Computed values

Zr-Au compound ZrAu4 [I4/m], 197Au Mössbauer spectrum
functional: r2SCAN
quadrupole splitting (Au): -0.57 mm/s
field gradient Vzz (Au): -5.38 ×10²¹ V/m²
field gradient's asymmetry (Au): 0.03

copper indium oxide Cu6InO8 [Fm-3m]
functional: HSE06
calculated band gap: 0.7 eV

Hf-Zr compound HfZr5 [Cmmm]
functional: r2SCAN
electrons outside the atoms per formula unit: 0.02

Sc2FeIr9 [P4/mmm]
functional: r2SCAN with spin–orbit coupling
magnetic anisotropy constant: 2.10 MJ/m³
magnetic anisotropy energy: 2.3 meV per magnetic atom

Cr-Fe compound CrFe4 [Fmmm]
functional: r2SCAN with spin–orbit coupling
magnetic anisotropy constant: 0.058 MJ/m³
magnetic anisotropy energy: 0.0042 meV per magnetic atom
magnetic anisotropy field: 0.077 T
magnetic hardness parameter: 0.14
bound on the energy product: 112 kJ/m³

Mg2SiO4 [Cmc21], N dopant on an O site (N_O), 4a site, fractional coordinates 0, 0.01, 0.25, growth limit where the defect forms most readily
functional: r2SCAN with HSE06 band edges
remark: further charges may be stable
formation energy with Fermi level at valence band top (charge 0): 1.94 eV
formation energy with Fermi level at valence band top (charge -1): 4.48 eV

barium zirconium oxide Ba2Zr7O16 [R-3], p-type transport
functional: r2SCAN with spin–orbit coupling
highest power factor over relaxation time (900 K): 19 ×10¹⁰ W/(m K² s)

barium palladium iridium oxide BaPdIrO6 [P312]
functional: r2SCAN with spin–orbit coupling
remark: may be wrong, to judge by measurements
magnetic anisotropy constant: 30.2 MJ/m³
magnetic anisotropy energy: 26 meV per magnetic atom

Zr3Co2Ir [Cmmm]
functional: r2SCAN with spin–orbit coupling
orbital moments (spins along c, Ir): 0.022 μB
orbital moments (spins along a, Ir): 0.020 μB

gallium titanium oxide Ga2Ti2O7 [P21/c]
functional: r2SCAN
electron polaron mass: 15 m_e

hafnium cobalt germanide HfCo6Ge6 [P6/mmm]
functional: r2SCAN
lowest plasmon: 19.91 eV
width of hyperbolic range: 0.27 eV

Co-Ni compound Co2Ni3 [R-3m]
functional: r2SCAN with spin–orbit coupling
magnetic anisotropy constant: 1.02 MJ/m³
magnetic anisotropy energy: 0.067 meV per magnetic atom
magnetic anisotropy field: 2.0 T
magnetic hardness parameter: 0.89
bound on the energy product: 321 kJ/m³
measured: Co0.4Ni0.6 (alloy, Fm-3m): magnetic anisotropy constant -0.0074 MJ/m³ (293 K, K1; composition in %)

Al0.6875In0.3125N–Ga0.625In0.375N heterointerface on In0.1875Ga0.8125N(0001)
functional: HSE06 with spin–orbit coupling
remark: this method failed a lab check: barrier for holes
hole barrier from the first layer into the second: -0.490 eV

Nb-Ir-In compound Nb2Ir2In [P4/mbm]
functional: r2SCAN
field gradient Vzz (Ir): -10.3 ×10²¹ V/m²
field gradient's asymmetry (Ir): 0.76

Ti2SnO6 [P-31m], Nb on Ti's site, in the growth that favours it most
functional: r2SCAN with HSE06 band edges
remark: further charges may be stable
formation energy with Fermi level in mid gap: -1.06 eV

cerium chromium sulfide Ce5Cr2S12 [C2/m]
functional: r2SCAN
field gradient Vzz (Cr): 0.71 ×10²¹ V/m²
field gradient's asymmetry (Cr): 0.97
quadrupole coupling size (Cr): 2.57 MHz
highest NQR line (Cr): 1.47 MHz